{"compound": "H3PO4-assisted hydrolysis of the Si–N bond in the SiBN cluster model Si(OH)3-NHBH2 in aqueous solution", "system": "3 further explicit waters, etchant at 1 mol/L, direct path with no adduct", "method": "r²SCAN-D4/SMD//B3LYP-D4", "remark": "this method missed its lab check", "Gibbs energy of the reactant complex relative to the separated reactants (25 °C) [kJ/mol]": 8.7}
{"compound": "aqueous-phase reaction of two molecules of HF with the low-k SiCOH model cluster Si(CH3)(OH)2–OSiH3 that breaks the Si–O bond", "system": "3 further explicit waters, etchant at 1 mol/L, its parts already together, associative path", "method": "PBE0-D3(BJ)/SMD//B3LYP-D4", "remark": "this method missed its lab check", "Gibbs energy of the reactant complex relative to the separated reactants (25 °C) [kJ/mol]": 18.0}